First-principles data

Crystal, Symmetry, Case, Method, Remark, Result
MoVS2Se2, P-6m2, "neutral Mo-on-Se antisite, 24-atom cell", r2SCAN+rVV10, doubtful: the result may have an error that comes from the set-up or the analysis, average outward breathing displacement of the defect's nearest neighbours -0.165 Å
In6TeS2Se3, Cm, "neutral S vacancy (site 2 of 2), 36-atom cell", r2SCAN+D3(BJ), -, average outward breathing displacement of the defect's nearest neighbours -0.275 Å; maximum change in position of a host atom 0.448 Å
zinc aluminate spinel, "Fd3̄m, #227", "selenium incorporated on the oxygen sublattice (SeO), site fraction 1/16", DFT-LDA, -, calculated largest Eg near the Fermi energy 2.146 eV; calculated E_LUMO − E_HOMO 2.146 eV
ScCo2In, P4/mmm, "neutral Sc vacancy, 32-atom cell, from the pure elements", PET-OMat-S (machine-learned potential), -, defect formation enthalpy ΔHf 3.64 eV
Ca₂SCl₂, "R3̄m, #166", "ultrathin sheet, 2-layer-thick film", HSE06+D3, -, calculated electronic band gap 4.92 eV
Sr2LaFeO6, Fm-3m, -, WC, not the ground state, volume 14.0 Å3/atom
Mg₂Zn₂Se₃Te, "Cm, #8", "antimony incorporated on the selenium sublattice (SbSe) (next to 1 Mg and 3 Zn), site fraction 1/12", DFT (PBEsol), doubtful: it relaxed to a cell whose proportions differ from the given one's by over 8%, net μ_spin per cell 0.998 μB; maximum spin magnetic moment on a single atom 0.220 μB
(1 0 0) HfNb₄N₅ surface, "I4/m, #87", d_slab = 14.1 Å, r2SCAN+SOC, -, γ_surf 1.90 J/m2
TiPtSi, Pnma, "neutral Ti-on-Si antisite, 24-atom cell", DFT (PBEsol), -, calculated E_LUMO − E_HOMO 0.000 eV
SnGe14Si, P3m1, -, PET-OMAD-S (machine-learned potential), -, elastic stiffness constant C44 32.33 GPa; VRH Poisson's ratio 0.244; estimated Vickers hardness (empirical correlation) 5.601 GPa
Fe14AlSi, P4/mmm, "Ni substituting for Fe (site 3 of 5), 1 in 28", r2SCAN meta-GGA, -, length of lattice vector a 5.774 Å; lattice constant c 5.628 Å; average distance from the impurity site to the 8 nearest atoms 2.480 Å; relative change in mean atomic volume 0.126 %
Na3MoO3F3, R3, -, DFT-LDA, -, calculated electronic band gap 4.18 eV
Sc₁₀In₃Te₃, "P6̄2m, #189", "aluminum incorporated on the indium sublattice (AlIn), site fraction 1/6", DFT (PBEsol), -, ΔE_sub 0.20 eV
Ti₂NbAl₃, "P3̄m1, #164", -, r2SCAN meta-GGA, -, length of lattice vector a 4.531 Å; lattice constant c 5.503 Å
Ca3Pd2In3Ge, P-62m, "(10-10) surface, 19.7 Å film", DFT (PBEsol), -, γ_surf 0.94 J/m2
PbB₂O₃F₂, "P31m, #157", -, r2SCAN+rVV10, -, length of lattice vector a 4.511 Å; lattice constant c 4.626 Å